First-principles data

Q: What does r2SCAN+rVV10 give for iron oxyhydroxide (FeO$_2$H) (space group P6$_3$/mmc)?
A: The magnetic moment per atom is 0.00 μ_B/atom.

Q: What does r2SCAN+rVV10 give for SrH$_3$BO$_4$ (space group Cc)?
A: The magnetic moment per atom is 0.00 μ_B/atom.

Task: estimate the r2SCAN+rVV10 result for SnKON (space group P3m1).
Answer: magnetic moment per atom 0.00 μ_B/atom

Task: estimate the r2SCAN+D3 result for S$_3$Cl (space group C2/m).
Answer: magnetic moment per atom 0.00 μ_B/atom

Q: What does DFT (r2SCAN) give for Li3TlSnSe4 (space group P-42m)?
A: The magnetic moment per atom is 0.00 μ_B/atom.

Task: estimate the r2SCAN+rVV10 result for Cu$_2$SrCl$_6$ (space group P-1).
Answer: magnetic moment per atom 0.00 μ_B/atom

Q: What does DFT (r2SCAN) give for AlLaSi (space group P-6m2)?
A: The magnetic moment per atom is 0.00 μ_B/atom.

Task: estimate the DFT (r2SCAN) result for GaLi$_6$Si (space group Cm).
Answer: magnetic moment per atom 0.00 μ_B/atom